Calculated properties

r2SCAN+rVV10 run on monoclinic InGa3N4(010) [wurtzite (11-20)] covered by cubic YPt3(110) finished: minimum interfacial distance = 2.03 Å, interfacial dipole shift = 0.25 eV
r2SCAN+rVV10 with HSE06 band edges run on film of rock-salt KF(100) on CsCl-type TlCl(100) finished: valence-band offset (KF minus TlCl) = -2.91 eV, conduction-band offset (KF minus TlCl) = 3.22 eV